Simulation summary

| compound | symmetry | case | method | remark | result |
|---|---|---|---|---|---|
| Mo(110)-(2×1)-O (θ = 1/2, 3-fold hollow sites) | - | O atom (in C4H10O3P; bonded to P, and to 2 Mo of the surface) of reacted BuPO3H2 (split into C4H10O3P (on Mo) and H (on O)), coverage = 0.55/nm2 | r²SCAN ΔSCF on r²SCAN+rVV10 geometries | not checked against measurements; other products may be lower | core-level O 1s binding-energy shift (relative to O bonded to P in gaseous BuPO3H2, after adding the adsorbate-free surface's work function) 0.14 eV; initial-state part of the O 1s shift (relative to O bonded to P in gaseous BuPO3H2, after adding the adsorbate-free surface's work function) 3.00 eV; final-state (screening) part of the O 1s shift (relative to O bonded to P in gaseous BuPO3H2, after adding the adsorbate-free surface's work function) -2.86 eV |
| amorphous indium gallium oxide with an atomic In:Ga ratio of 1:1 | - | O atom (neighbours Ga at 1.83 Å (which has 3 O), Ga at 1.86 Å (4 O), In at 2.31 Å (6 O); 2.58 Å from the defect) at an O vacancy holding one H (charge -1; as H on metal; the missing O was bonded to 1 In and 2 Ga; nearest metals Ga at 1.7 Å, In at 2.0 Å, Ga at 3.0 Å, Ga at 3.5 Å and Ga at 3.5 Å) | HSE06 ΔSCF on r²SCAN geometries | not checked against measurements; a learned potential made the glass; it may ionize in a larger cell; metals trap two of the electrons, and in HSE06 such forms are almost never as stable as charge +1; includes a lasting rearrangement of the glass; without the cell's charged background, about 0.2 eV higher per unit of positive charge | O 1s chemical shift in binding energy, referenced to the average of all O sites in the defect-free film 0.59 eV |
| TiN(001)/m-HfO2(010)/TiN(001) stack | - | O atom (bonded to 1 Mg at 1.92 Å, 1 Hf at 1.95 Å and 1 Ti at 1.96 Å; bonded to the added Mg; 2.0 Å into the monoclinic HfO2(010) from the electrode's outer plane) at Mg on Hf's site (3.2 Å into the monoclinic HfO2(010) from the electrode's outer plane) in a stack | LAK ΔSCF on r²SCAN geometries | atoms' shifts narrowly missed their lab check; one small model of the interface; the stack has a lower, rebuilt form; the shift's zero is unsure by a few tenths of an eV | O 1s core-level shift relative to the mean binding energy 3 to 5.5 Å from the metal in defect-free monoclinic HfO2(010) -1.09 eV |
| distorted cubic TaN(100) without adsorbates | - | O atom (in Cl4MoO; bonded to Mo, and to Ta of the surface) of reacted MoOCl4 (split into Cl4Mo (on N and Ta) and O (on Ta)), coverage = 0.65/nm2 | RPBE ΔSCF on r²SCAN+rVV10 geometries | not checked against measurements; the thin slab distorts; the surface is metastable, as it has a lower form; the slab is probably too thin, so it may be 0.4 eV off; other products may be lower | BE(O 1s) + Φ(adsorbate-free surface) − BE(O 1s, O bonded to Mo in MoOCl4 gas) -5.50 eV |
| amorphous In-Zn oxide (In:Zn = 1:1) | - | O atom (neighbours Zn at 1.96 Å (which has 4 O), In at 2.11 Å (5 O), In at 2.17 Å (4 O), In at 2.37 Å (6 O); 2.52 Å from the defect) at an O vacancy (charge +2; the missing O was bonded to 4 In; nearest metals In at 2.2 Å, In at 2.3 Å, In at 2.4 Å, In at 2.8 Å and Zn at 3.2 Å) | LAK ΔSCF on r²SCAN geometries | not checked against measurements; a learned potential made the glass; without the cell's charged background, about 0.2 eV higher per unit of positive charge | O 1s chemical shift in binding energy, referenced to the average of all O sites in the defect-free film 1.00 eV |
| alpha-quartz SiO2 | P3_221, no. 154 | nearest-neighbor Hf_Si–Li_i pair, charge +1, atom: O with 1 Si at 1.63 Å, 1 Hf at 1.97 Å and 1 Li at 1.98 Å, 2.0 Å from the defect | PBEsol ΔSCF on r²SCAN geometries | such values missed their lab check | O 1s core-level shift relative to the perfect crystal 0.59 eV |
| hydroxylated hexagonal La2O3(0001) with a surface OH concentration of 10.0 × 10¹⁴ cm⁻² | - | surface O atom (bonded to H and 2 La; 0.1 Å above the adsorbate-free surface's top heavy atom) beside reacted HCOOH (split into CHO2 (on La) and H (on O)), coverage = 0.83/nm2 | r²SCAN ΔSCF on r²SCAN+rVV10 geometries | its lab check passed, but had no case like this; one of several forms of this termination; the surface is metastable, as it has a lower form; the substrate's O line converged slowly; other products may be lower; a little less sure, as it converged slowly | XPS chemical shift of O 1s from the substrate component 2.00 eV; final-state contribution to the O 1s core-level shift relative to the substrate peak 1.45 eV |
| Al2O3/Si(001) stack | - | O atom (bonded to 3 Al at 1.77 to 1.94 Å; 5.1 Å from the defect's centre; 2.7 Å into the amorphous Al2O3 from the interface) at an O vacancy (charge 0; 4.3 Å into the amorphous Al2O3 from the interface) in a stack | HSE06 ΔSCF | atoms' shifts narrowly missed their lab check; one small model of the interface | ΔBE (O 1s, same atom, with defect minus without) 0.02 eV |
| amorphous SiO2 on amorphous InGaZnO4 (model 2) | - | O atom (bonded to 2 Zn at 1.88 Å and 1 In at 2.09 Å; 2.9 Å from the defect's centre; 1.2 Å into the amorphous InGaZnO4 from the interface) at an O vacancy with added H (charge +1; 0.1 Å into the amorphous SiO2 from the interface) in a stack | HSE06 ΔSCF | atoms' shifts narrowly missed their lab check; one small model of the interface; includes a wider rearrangement of the stack | ΔBE (O 1s, same atom, with defect minus without) 0.27 eV |
| HfO2/SiO2 on a (001)-oriented silicon substrate | - | O atom (bonded to 2 Si at 1.60 to 1.75 Å with an angle of 160°; 3.3 Å from the defect's centre; 0.1 Å into the Si from the Si/SiO2 interface at the channel's upper face) at interstitial H (charge -1; 0.9 Å into the Si from the Si/SiO2 interface at the channel's upper face) in a stack | HSE06 ΔSCF | atoms' shifts narrowly missed their lab check; one small model of the interface | ΔBE (O 1s, same atom, with defect minus without) -1.45 eV |
| amorphous phase of In-Ga-Zn-O with 2:1:3 cation stoichiometry | - | O atom (of a hydroxyl; neighbours Ga at 1.88 Å (which has 3 O), Ga at 1.96 Å (5 O); H at 0.987 Å; 0.99 Å from the defect) at interstitial H (charge -1; as a hydroxyl; nearest metals Zn at 2.4 Å, Ga at 2.5 Å, Ga at 2.5 Å, Ga at 2.6 Å and Zn at 3.3 Å) | HSE06 ΔSCF on r²SCAN geometries | a learned potential made the glass; metals trap two of the electrons, and in HSE06 such forms are almost never as stable as charge +1; includes a lasting rearrangement of the glass; without the cell's charged background, about 0.2 eV higher per unit of positive charge | O 1s chemical shift in binding energy, referenced to the average of all O sites in the defect-free film 0.70 eV |
| amorphous phase of In-Ga-Zn-O with 2:3:1 cation stoichiometry | - | random atom, undefected | HSE06 ΔSCF on r²SCAN geometries | not checked against measurements; a learned potential made the glass | average O 1s binding energy shift of 64 sites with respect to the O average in the defect-free film -0.01 eV; ΔBE(O 1s) relative to the O mean in the defect-free film (min of 64 sites) -0.83 eV; O 1s core-level shift (CLS) from the mean O 1s BE of the defect-free film, maximum across 64 sites 0.91 eV; site-to-site variation (1σ) in the O 1s core-level shift across 64 sites 0.45 eV; chemical shift of the O 1s binding energy with respect to its average in the defect-free film, averaged over the 7 O atoms bound to 2 Ga and 1 Zn -0.08 eV; chemical shift of the O 1s binding energy with respect to its average in the defect-free film, averaged over the 3 O atoms bound to 2 Ga and 2 Zn 0.35 eV |
| amorphous phase of In-Ga-Zn-O with 3:1:2 cation stoichiometry | - | O atom (of a hydroxyl; neighbours Zn at 1.92 Å (which has 4 O), In at 2.18 Å (7 O), In at 2.57 Å (6 O); H at 0.993 Å; 0.99 Å from the defect) at an O vacancy holding two H (charge +2; as one H on metal and a hydroxyl; the missing O was bonded to 1 In and 2 Zn; nearest metals Zn at 1.9 Å, Zn at 2.0 Å, In at 2.1 Å, In at 3.3 Å and Ga at 3.4 Å) | r²SCAN ΔSCF | a learned potential made the glass; without the cell's charged background, about 0.2 eV higher per unit of positive charge | O 1s chemical shift in binding energy, referenced to the average of all O sites in the defect-free film 1.26 eV |
| fluorinated wurtzite ZnO(10-10), with 11.9 F per nm² | - | O atom (bonded to H and C; donating an H bond to O) of intact adsorbed acetic acid, coverage 0.75 per nm² | PBEsol ΔSCF on r²SCAN+rVV10 geometries | not checked against measurements; the surface is metastable, as it has a lower form | binding-energy shift ΔEb of the O 1s photoemission peak, taking O attached to both H and C in gas-phase AcOH as zero -0.90 eV |
| a-Al2O3/a-InGa3Zn2O8 stack | - | O atom (bonded to 2 Al at 1.77 to 1.78 Å and 1 Ga at 1.83 Å; 2.4 Å from the defect's centre; 0.2 Å into the amorphous Al2O3 from the interface) at an O vacancy (charge 0; 1.9 Å into the amorphous Al2O3 from the interface) in a stack | HSE06 ΔSCF | atoms' shifts narrowly missed their lab check; one small model of the interface | ΔBE (O 1s, same atom, with defect minus without) 0.24 eV |
| amorphous HfO2 film with W(110) top and bottom electrodes and 6.2 × 10¹⁴ cm⁻² of extra oxygen | - | O atom (bonded to 1 Al at 1.82 Å, 1 Hf at 2.05 Å and 1 W at 2.12 Å; bonded to the added Al; 1.3 Å outside the electrode's outer plane) at Al on W's site (in the electrode's outer plane) in a stack | PBEsol ΔSCF on r²SCAN geometries | atoms' shifts narrowly missed their lab check; one small model of the interface; the stack has a lower, rebuilt form; the shift's zero is unsure by a few tenths of an eV | O 1s BE shift (reference: mean peak position in defect-free amorphous HfO2, 3–5.5 Å from the metal) -0.57 eV; frozen-orbital (initial-state) contribution to the O 1s BE shift relative to the mean line of defect-free amorphous HfO2 at 3–5.5 Å from the metal -0.11 eV; core-hole screening contribution to the O 1s binding energy shift, referenced to the average over sites 3–5.5 Å from the metal in defect-free a-HfO2 -0.46 eV |
| amorphous phase of In-Ga-Zn-O with 3:1:1 cation stoichiometry | - | O atom (neighbours In at 2.09 Å (which has 6 O), In at 2.12 Å (5 O), In at 2.23 Å (5 O), In at 2.53 Å (5 O); 2.55 Å from the defect) at interstitial H (charge -1; as H on metal; nearest metals In at 1.8 Å, In at 2.0 Å, Ga at 3.2 Å, Zn at 3.3 Å and Ga at 3.5 Å) | r²SCAN ΔSCF | not checked against measurements; a learned potential made the glass; usually not the lowest form at this charge; without the cell's charged background, about 0.2 eV higher per unit of positive charge | O 1s chemical shift in binding energy, referenced to the average of all O sites in the defect-free film -0.64 eV |
| hydroxyl-covered monoclinic HfO2(-111) with OH densities of 2.3 nm⁻² (terminal) and 2.3 nm⁻² (bridging) | - | O atom (bonded to C, and to 2 Hf of the surface) of intact adsorbed Cr(CO)6, coverage = 0.76/nm2 | HSE06 ΔSCF on r²SCAN+rVV10 geometries | not checked against measurements; a bond of the surface opens; less sure, as electrons probably drifted into a level that the hole pulls down | O 1s BE shift (reference: O attached to C in Cr(CO)6 vapor) -3.15 eV |
| beta-Ga2O3 | C2/m, no. 12 | nearest-neighbor Hf_Ga–O_i pair, charge +1, on the Ga site with 6 O at 1.94 to 2.07 Å and the O site with 3 Ga at 1.84 to 1.94 Å, atom: O with 1 O at 1.54 Å, 1 Ga at 2.05 Å and 1 Hf at 2.12 Å, part of the defect | r²SCAN ΔSCF | such values missed their lab check | ΔEB(O 1s) relative to the perfect-crystal O site average 1.87 eV; O 1s initial-state CLS vs. site-averaged O in the defect-free host 2.26 eV; final-state relaxation contribution to the O 1s BE shift from the perfect-lattice O site average -0.39 eV |
| clean (10-10) surface of β-Si3N4 | - | O atom (bonded to C) of intact adsorbed CO, coverage = 0.76/nm2 | HSE06 ΔSCF on r²SCAN+rVV10 geometries | not checked against measurements; a bond of the surface opens; less sure, as electrons probably drifted into a level that the hole pulls down | O 1s BE shift (reference: O attached to C in CO vapor) -5.34 eV |
| clean InP(110) | - | O atom (bonded to H and O) of intact adsorbed H2O2, coverage = 0.68/nm2 | PBEsol ΔSCF on r²SCAN+rVV10 geometries | not checked against measurements; at best metastable, as a reacted form is lower; less sure, as electrons probably drifted into a level that the hole pulls down | O 1s BE shift (ref. O bound to H and O in H2O2 gas) -3.32 eV |
| amorphous phase of In-Ga-Zn-O with 5:1:6 cation stoichiometry | - | O atom (of a hydroxyl; neighbours Zn at 2.05 Å (which has 4 O), In at 2.18 Å (6 O), In at 2.22 Å (5 O); H at 1.020 Å; 1.02 Å from the defect) at interstitial H (charge +1; as a hydroxyl; nearest metals Zn at 2.2 Å, In at 2.5 Å, Zn at 2.5 Å, In at 2.5 Å and In at 2.6 Å) | r²SCAN ΔSCF | a learned potential made the glass; without the cell's charged background, about 0.2 eV higher per unit of positive charge | O 1s chemical shift in binding energy, referenced to the average of all O sites in the defect-free film 0.87 eV |
| Al2O3/Ge(001) stack | - | O atom (bonded to 3 Al at 1.70 to 1.87 Å; 2.5 Å from the defect's centre; 3.1 Å into the amorphous Al2O3 from the interface) at an O vacancy (charge 0; 3.5 Å into the amorphous Al2O3 from the interface) in a stack | r²SCAN ΔSCF on HSE06 geometries | atoms' shifts narrowly missed their lab check; one small model of the interface | O 1s binding energy shift relative to the average inside the defect-free amorphous Al2O3 -0.66 eV |
| SiO2/Si3N4 | - | added O atom (bonded to 2 Si at 1.64 to 1.67 Å with an angle of 95°; 3.2 Å into the amorphous Si3N4 from the interface) at interstitial O (charge -2; 3.2 Å into the amorphous Si3N4 from the interface) in a stack | PBEsol ΔSCF on HSE06 geometries | atoms' shifts narrowly missed their lab check; one small model of the interface; not converged with the cell's size; includes this model's interface dipole | O 1s binding energy shift relative to the average inside the defect-free amorphous SiO2 -2.27 eV; O 1s initial-state shift with respect to the average binding energy in the interior of the amorphous SiO2 without the defect -1.43 eV; final-state term in ΔEB(O 1s), taking the interior mean of the defect-free amorphous SiO2 as zero -0.84 eV |